Calculated properties

compound  space group  system  theory  remark  conductance in the ballistic limit (Fermi energy shifted by -0.2 eV) [G₀]  conductance in the ballistic limit (Fermi energy shifted by -0.1 eV) [G₀]  conductance in the ballistic limit (Fermi energy shifted by +0.1 eV) [G₀]  conductance in the ballistic limit (Fermi energy shifted by +0.2 eV) [G₀]
NbSi2  P6222  freestanding [10-10]-oriented nanowire, 0.82 nm in diameter,, 30-atom Nb10Si20 repeat unit, axial transport at 300 K  RPBE on rescaled r²SCAN geometries  not checked against measurements; its moments gain little, and may vanish with more k-points  3.44  3.19  3.06  2.33